Computed values

Task: estimate the r2SCAN result for one impact of a neutral 25 eV F atom on clean Si(100)-p(2×2) with buckled dimers (launched straight down at a 0 K slab, toward a spot 0.1 Å from the highest Si atom, on a line 0.10 Å from a top Si and 1.82 Å from another Si 1.4 Å below the top) (remark: not checked against measurements; the pseudopotentials make the closest collision's repulsion too low; the slab is thin for this impact; an atom too slow to escape was removed all the same; not converged with the k-mesh; one trajectory, not a mean).
Answer: lasting change in total energy on going from the undisturbed target and free incident particle to the relaxed target plus any departed particles at rest 5.65 eV

Task: estimate the PBEsol on r²SCAN geometries result for one impact of a neutral 25 eV Br atom on a-Si3N4 with F and NH after structural rearrangement (normal incidence, impact parameter 1.77 Å to H (0.7 Å above the top) and 1.30 Å to N (at the top), slab at 0 K) (remark: not checked against measurements; a longer run might end differently; one trajectory, not a mean; a learned potential made the glass).
Answer: lasting energy change of the relaxed slab holding the Br and whatever left it, at rest, relative to the untouched slab and the free projectile -0.79 eV

Q: What does r2SCAN give for one impact of a neutral 50 eV Ar atom on initially bare monoclinic HfO2(-111), after adding 10.7 HF per nm² (normal incidence, impact line 1.26 Å from a H atom 0.3 Å below the top and 1.79 Å from a F atom 0.2 Å below the top, slab at 0 K) (remark: not checked against measurements; a longer run might end differently; one trajectory, not a mean)?
A: The lasting change in total energy on going from the undisturbed target and free incident particle to the relaxed target plus any departed particles at rest is 1.28 eV.

Task: estimate the r²SCAN+rVV10 on r²SCAN geometries result for one impact of a neutral 5 eV F atom on bare Cu(111) surface (normal incidence, impact line 0.71 Å from one top Cu atom and 1.90 Å from another top Cu atom, slab at 0 K) (remark: not checked against measurements; a longer run might end differently; one trajectory, not a mean).
Answer: lasting energy change of the relaxed slab holding the F and whatever left it, at rest, relative to the untouched slab and the free projectile -3.93 eV

Task: estimate the PBEsol on r²SCAN geometries result for one impact of a neutral 50 eV Ar atom on tetragonal α-cristobalite SiO2(101) with 4.9 singly hydroxylated Si per nm² (incident along the normal, aimed at a point 0.1 Å from the highest Si atom, on a line that passes 0.87 Å from O at the top and 1.68 Å from H 0.1 Å above the top, slab at 0 K) (remark: not checked against measurements; a longer run might end differently; one trajectory, not a mean).
Answer: lasting change in total energy on going from the undisturbed target and free incident particle to the relaxed target plus any departed particles at rest 6.56 eV